formula	symmetry	case	method	result
Fe3PtB2	Fmm2	on the lattice of Fe3NiB2	PBEsol+DMFT	largest long-lived d-shell local moment in the paramagnetic state 1.129 Bohr magnetons; largest instantaneous d-shell moment m_inst 2.011 Bohr magnetons; QP mass enhancement 2.395
VRuPtAu	Pmmm, No. 47	-3% biaxial strain parallel to (100)	PBEsol+DMFT	largest long-lived d-shell local moment in the paramagnetic state 0.757 Bohr magnetons; largest instantaneous d-shell moment m_inst 2.010 Bohr magnetons; QP mass enhancement 1.547
TaPd₅	Cmmm, No. 65	+0.8% biaxial strain parallel to (010)	PBEsol+DMFT	largest long-lived d-shell local moment in the paramagnetic state 0.008 Bohr magnetons; largest instantaneous d-shell moment m_inst 0.744 Bohr magnetons; QP mass enhancement 1.024
TiRhZn	P4mm	-	PBEsol+DMFT	largest long-lived d-shell local moment in the paramagnetic state 0.333 Bohr magnetons; largest instantaneous d-shell moment m_inst 1.677 Bohr magnetons; QP mass enhancement 1.285
MnCo₂Al₃	P4/mmm, No. 123	-	PBEsol+DMFT	largest long-lived d-shell local moment in the paramagnetic state 1.992 Bohr magnetons; largest instantaneous d-shell moment m_inst 2.586 Bohr magnetons
CuV2O6	P-1	+0.5% uniaxial strain along [001]	PBEsol+DMFT	largest long-lived d-shell local moment in the paramagnetic state 0.804 Bohr magnetons; largest instantaneous d-shell moment m_inst 0.933 Bohr magnetons
ZrPdGe₂	P4/nmm, No. 129	-	PBEsol+DMFT	largest long-lived d-shell local moment in the paramagnetic state 0.027 Bohr magnetons; largest instantaneous d-shell moment m_inst 0.758 Bohr magnetons; QP mass enhancement 1.017
Ru2PtAl3	Cmmm	-	PBEsol+DMFT	largest long-lived d-shell local moment in the paramagnetic state 0.060 Bohr magnetons; largest instantaneous d-shell moment m_inst 1.355 Bohr magnetons; QP mass enhancement 1.089
MgZnMo₂N₄	P3̄m1, No. 164	-	PBEsol+DMFT	largest long-lived d-shell local moment in the paramagnetic state 0.000 Bohr magnetons; largest instantaneous d-shell moment m_inst 1.655 Bohr magnetons
Hf2Ru	P4/mmm	-	PBEsol+DMFT	largest long-lived d-shell local moment in the paramagnetic state 0.063 Bohr magnetons; largest instantaneous d-shell moment m_inst 1.460 Bohr magnetons; QP mass enhancement 1.024
TiFe2Co2Au	Imm2	-	PBEsol+DMFT	largest long-lived d-shell local moment in the paramagnetic state 1.846 Bohr magnetons; largest instantaneous d-shell moment m_inst 2.366 Bohr magnetons
LuNi₄Au	F4̄3m, No. 216	same cell size and shape as HfNi₄Au	PBEsol+DMFT	largest long-lived d-shell local moment in the paramagnetic state 0.163 Bohr magnetons; largest instantaneous d-shell moment m_inst 1.010 Bohr magnetons; QP mass enhancement 1.683